DFT results

compound	case	theory	remark	result
transition state 3 for the OH⁻-mediated scission of the Si–Si bond in Si(SiH3)(OH)2–SiH3 (model cluster for Si) in water	2 further explicit waters, etchant at 1 mol/L, associative path; at this point: H transfer	B3LYP-D4/C-PCM	-	d(Si–Si) for the bond to the leaving group 4.074 Å; unsigned wavenumber of the imaginary mode 1053 1/cm
first saddle point on the aqueous pathway for Si-Si bond cleavage in SiF3-SiH2SiH3 (Si cluster model) by HF	3 further explicit waters, etchant at 1 mol/L, associative path; at this point: Si-F forms and 2 H transfers	B3LYP-D4/C-PCM	-	d(Si–Si) for the bond to the leaving group 2.325 Å; unsigned wavenumber of the imaginary mode 65 1/cm; internuclear distance of the nascent Si–F bond 2.543 Å; entering group–reaction centre–leaving group angle 73 deg
intermediate in the aqueous oxidation of the Si-Si bond of SiH(SiH3)F-SiH3 (a cluster model of silicon) by H2O2 with F⁻	3 further explicit waters, etchant at 1 mol/L, its parts already together, multistep oxidation; at this point: adduct	B3LYP-D4/C-PCM	-	d(Si–Si) for the bond to the leaving group 2.362 Å; Si–O distance to the incoming group 1.965 Å; angle between the newly formed bond and the leaving-group bond 87 deg
the second transition state in the aqueous cleavage of the Si-Si bond of SiH2(NH2)-SiH3 (a cluster model of silicon-rich nitride) by F⁻	3 further explicit waters, etchant at 1 mol/L, associative path; at this point: H transfer	B3LYP-D4/C-PCM	-	d(Si–Si) for the bond to the leaving group 2.358 Å; unsigned wavenumber of the imaginary mode 1058 1/cm
the first transition state in the aqueous cleavage of the Si-Si bond of SiH2(SiH3)-SiH3 (a cluster model of silicon) by OH⁻	1 further explicit water, etchant at 1 mol/L, associative path; at this point: Si-O forms	B3LYP-D4/C-PCM	the vibrations don't confirm a saddle	d(Si–Si) for the bond to the leaving group 2.334 Å; internuclear distance of the nascent Si–O bond 2.597 Å; entering group–reaction centre–leaving group angle 75 deg
second transition state in the aqueous cleavage of the Si-Si bond of SiF-Si across the dimer of a nine-atom cage cut from Si(100) and capped with H (a cluster model of silicon) by water	3 further explicit waters, in pure water, associative path; at this point: Si-Si breaks	B3LYP-D4/C-PCM	-	d(Si–Si) for the bond to the leaving group 3.337 Å; unsigned wavenumber of the imaginary mode 62 1/cm